DFT results

According to r²SCAN, Ca4Mg3In2 in P-3m1 has a reflectance (λ = 450 nm) of 60 %, a reflectance (λ = 550 nm) of 59 %, a reflectance (λ = 633 nm) of 60 % and a reflectance (λ = 650 nm) of 61 %. According to r²SCAN, Y5Al3 in I4/mcm has a reflectance (λ = 450 nm) of 48 %, a reflectance (λ = 550 nm) of 51 %, a reflectance (λ = 633 nm) of 54 % and a reflectance (λ = 650 nm) of 54 %. At the r²SCAN level, NdAgAs2 in P4/nmm shows a reflectance (λ = 450 nm) of 39 %, a reflectance (λ = 550 nm) of 44 %, a reflectance (λ = 633 nm) of 45 % and a reflectance (λ = 650 nm) of 46 %. At the r²SCAN level, La7Co2Ag2 in Imm2 shows a reflectance (λ = 450 nm) of 58 %, a reflectance (λ = 550 nm) of 61 %, a reflectance (λ = 633 nm) of 64 % and a reflectance (λ = 650 nm) of 64 %. At the r²SCAN level, PdCrO4 in I41md shows a reflectance (λ = 450 nm) of 32 %, a reflectance (λ = 550 nm) of 28 %, a reflectance (λ = 633 nm) of 33 % and a reflectance (λ = 650 nm) of 34 %. According to r²SCAN, ZrCu2As2 in P-3m1 has a reflectance (λ = 450 nm) of 49 %, a reflectance (λ = 550 nm) of 47 %, a reflectance (λ = 633 nm) of 44 % and a reflectance (λ = 650 nm) of 44 %. At the r²SCAN level, Ti6NbIr5 in Cmmm shows a reflectance (λ = 450 nm) of 53 %, a reflectance (λ = 550 nm) of 62 %, a reflectance (λ = 633 nm) of 65 % and a reflectance (λ = 650 nm) of 65 %. At the r²SCAN level, CuMnS2 in Pmma shows a reflectance (λ = 450 nm) of 28 %, a reflectance (λ = 550 nm) of 27 %, a reflectance (λ = 633 nm) of 27 % and a reflectance (λ = 650 nm) of 28 %. At the r²SCAN level, Sc6P2Te3S in C2/m shows a reflectance (λ = 450 nm) of 28 %, a reflectance (λ = 550 nm) of 31 %, a reflectance (λ = 633 nm) of 37 % and a reflectance (λ = 650 nm) of 38 %. According to r²SCAN, Ti2VRh5 in Pbam has a reflectance (λ = 450 nm) of 61 %, a reflectance (λ = 550 nm) of 57 %, a reflectance (λ = 633 nm) of 58 % and a reflectance (λ = 650 nm) of 58 %. According to r²SCAN, MgCoSn3 in C2/m has a reflectance (λ = 450 nm) of 63 %, a reflectance (λ = 550 nm) of 60 %, a reflectance (λ = 633 nm) of 59 % and a reflectance (λ = 650 nm) of 59 %. At the r²SCAN level, Cu6AlSi in Pmm2 shows a reflectance (λ = 450 nm) of 49 %, a reflectance (λ = 550 nm) of 40 %, a reflectance (λ = 633 nm) of 75 % and a reflectance (λ = 650 nm) of 78 %. According to r²SCAN, PtCu6Zn in P4/mmm has a reflectance (λ = 450 nm) of 57 %, a reflectance (λ = 550 nm) of 67 %, a reflectance (λ = 633 nm) of 72 % and a reflectance (λ = 650 nm) of 73 %. At the r²SCAN level, Rh3IrB3 in R-3 shows a reflectance (λ = 450 nm) of 47 %, a reflectance (λ = 550 nm) of 47 %, a reflectance (λ = 633 nm) of 49 % and a reflectance (λ = 650 nm) of 50 %. According to r²SCAN, Fe3Si in I4/mmm has a reflectance (λ = 450 nm) of 55 %, a reflectance (λ = 550 nm) of 64 %, a reflectance (λ = 633 nm) of 66 % and a reflectance (λ = 650 nm) of 66 %. According to r²SCAN, Sr2Pd6SiP in R-3m has a reflectance (λ = 450 nm) of 48 %, a reflectance (λ = 550 nm) of 48 %, a reflectance (λ = 633 nm) of 47 % and a reflectance (λ = 650 nm) of 46 %. At the r²SCAN level, Y5CuAg4 in P4/mmm shows a reflectance (λ = 450 nm) of 35 %, a reflectance (λ = 550 nm) of 38 %, a reflectance (λ = 633 nm) of 51 % and a reflectance (λ = 650 nm) of 54 %. According to r2SCAN+rVV10, TbPo in Fm-3m has a reflectance (λ = 450 nm) of 21 %, a reflectance (λ = 550 nm) of 17 %, a reflectance (λ = 633 nm) of 35 % and a reflectance (λ = 650 nm) of 38 %. According to r2SCAN+rVV10, Y6Bi3SbTe2 in C2/m has a reflectance (λ = 450 nm) of 38 %, a reflectance (λ = 550 nm) of 37 %, a reflectance (λ = 633 nm) of 34 % and a reflectance (λ = 650 nm) of 33 %. At the r²SCAN level, AcPd2Al3 in P6/mmm shows a reflectance (λ = 450 nm) of 49 %, a reflectance (λ = 550 nm) of 55 %, a reflectance (λ = 633 nm) of 59 % and a reflectance (λ = 650 nm) of 57 %. According to r²SCAN, CaScPt2Zn2 in P-3m1 has a reflectance (λ = 450 nm) of 48 %, a reflectance (λ = 550 nm) of 61 %, a reflectance (λ = 633 nm) of 63 % and a reflectance (λ = 650 nm) of 62 %. At the r²SCAN level, Ta3NbW in C2/m shows a reflectance (λ = 450 nm) of 49 %, a reflectance (λ = 550 nm) of 49 %, a reflectance (λ = 633 nm) of 49 % and a reflectance (λ = 650 nm) of 50 %. At the r²SCAN level, SrMg2ZnSn in I4mm shows a reflectance (λ = 450 nm) of 49 %, a reflectance (λ = 550 nm) of 57 %, a reflectance (λ = 633 nm) of 64 % and a reflectance (λ = 650 nm) of 63 %. According to r²SCAN, LaTiP2 in R-3m has a reflectance (λ = 450 nm) of 44 %, a reflectance (λ = 550 nm) of 42 %, a reflectance (λ = 633 nm) of 41 % and a reflectance (λ = 650 nm) of 41 %. At the r²SCAN level, HfPd6Bi in P4/mmm shows a reflectance (λ = 450 nm) of 58 %, a reflectance (λ = 550 nm) of 60 %, a reflectance (λ = 633 nm) of 53 % and a reflectance (λ = 650 nm) of 53 %. According to r²SCAN, Rh5ZnAl4 in P4/mmm has a reflectance (λ = 450 nm) of 47 %, a reflectance (λ = 550 nm) of 48 %, a reflectance (λ = 633 nm) of 50 % and a reflectance (λ = 650 nm) of 51 %. According to r²SCAN, Sr2Pt2O7 in Fd-3m has a reflectance (λ = 450 nm) of 33 %, a reflectance (λ = 550 nm) of 21 %, a reflectance (λ = 633 nm) of 18 % and a reflectance (λ = 650 nm) of 18 %. According to r²SCAN, LaCo3Si2 in Imma has a reflectance (λ = 450 nm) of 43 %, a reflectance (λ = 550 nm) of 47 %, a reflectance (λ = 633 nm) of 52 % and a reflectance (λ = 650 nm) of 52 %. According to r2SCAN+rVV10, AuNb2S6 in C2/m has a reflectance (λ = 450 nm) of 36 %, a reflectance (λ = 550 nm) of 34 %, a reflectance (λ = 633 nm) of 32 % and a reflectance (λ = 650 nm) of 32 %. According to r2SCAN+rVV10, La2SbTe in P4/mmm has a reflectance (λ = 450 nm) of 31 %, a reflectance (λ = 550 nm) of 30 %, a reflectance (λ = 633 nm) of 29 % and a reflectance (λ = 650 nm) of 29 %. At the r²SCAN level, Pd8Ge2Se in C2/m shows a reflectance (λ = 450 nm) of 49 %, a reflectance (λ = 550 nm) of 52 %, a reflectance (λ = 633 nm) of 56 % and a reflectance (λ = 650 nm) of 56 %. At the r²SCAN level, Sc2Ni6Al in P-3m1 shows a reflectance (λ = 450 nm) of 58 %, a reflectance (λ = 550 nm) of 59 %, a reflectance (λ = 633 nm) of 62 % and a reflectance (λ = 650 nm) of 63 %.